Compound & Space group & System & Theory & Remark & Result \\
\hline
tetragonal Ti$_2$ZrHf$_3$N$_6$ & P4/mmm, tetragonal & neutral nitrogen vacancy ($\mathrm{V_{N}}$) (next to 2 Hf and 4 Ti), 48-atom cell & HSE06 & - & density of states N(E) averaged over approximately E$_F$ ± 0.4 eV 0.320 states/eV per atom \\
(100)-oriented tetragonal Al$_5$W$_2$ surface & P4/mbm, tetragonal & 13.7 Å film & vdW-DF-cx & doubtful: it includes the strain energy of another functional's geometry & surface energy per unit area 2.5 J m⁻² \\
WMn2Si & P4/mmm & neutral Si vacancy, 32-atom cell & r2SCAN & doubtful: the moment doesn't fit the electron count, so bands are partly filled on this k-mesh & net spin magnetization integrated over the cell 5.037 μB; largest on-site spin moment 0.928 μB \\
GeI2 & P63mc & - & GLLB-SC & - & harmonic mean of the directional hole effective masses 1.446 mₑ \\